First-principles data

Formula & Space group & System & Theory & Binding energy from the valence band top [eV] & Binding energy shift [eV] & Initial state part of the shift [eV] & Screening part of the shift [eV] \\
\hline
In$_2$TeS$_2$ & #109 & sulfur 2p core state, reference: 2H-TaS2, in space group 194 & r²SCAN & 160.90 & 0.09 & -0.40 & 0.50 \\